DFT results

crystal & space group & case & functional & remark & result \\
\hline
ScSeO3Cl & P2_1/m & - & SevenNet-l3i5 (machine-learned potential) & - & shear modulus (VRH average) 20.66 GPa; isotropic Young's modulus in the Voigt–Reuss–Hill (VRH) scheme 54.48 GPa; highest zone-center phonon frequency of the computed cell 836.4 cm^-1; ν_VRH 0.319; longitudinal wave speed c_L in a polycrystal 4.937 km s⁻¹; transverse acoustic velocity v_T in polycrystalline form 2.548 km s⁻¹ \\
HfZnBi & I4/mmm & - & PET-OMat-S (machine-learned potential) & - & E_form -0.1 eV/atom \\
AgCuTl2S4 & I-42m & +2.4% biaxial strain in the (001) plane & r2SCAN meta-GGA & - & E(ε) − E(0) 3.805 meV per atom; average in-plane normal stress (+ tensile, − compressive) 1.043 GPa \\
In5Ga2P7 & R3m & - & HSE06 hybrid DFT & - & calculated smallest direct gap 1.420 eV \\
NbV3Ni2 & Fmm2 & - & HSE06 hybrid DFT & - & bulk elastic modulus 207 GPa \\
MgHfN2 & R-3m & external pressure of 7.5 GPa & PBEsol on HSE06 bands + spin-orbit coupling & - & isotropically averaged electron mobility μ_e at 300 K 334.8 cm²/Vs; electron mobility in the ab plane at 300 K 338.0 cm²/Vs; electron mobility along the c axis at 300 K 328.5 cm²/Vs; hole mobility at 300 K averaged over x, y and z 92.57 cm²/Vs; hole mobility in the ab plane at 300 K 103.2 cm²/Vs; hole mobility μ_h along [001] at 300 K 71.31 cm²/Vs \\
Ca3SeC3 & P-6m2 & - & vdW-DF3-opt2 & - & E_form -0.7 eV/atom \\
ordered AuGaS0.5Se1.5 & C2 & - & HSE06 hybrid DFT & doubtful: this method may have relaxed the cell to another structure than the given one & average electron effective mass 0.25 m0 \\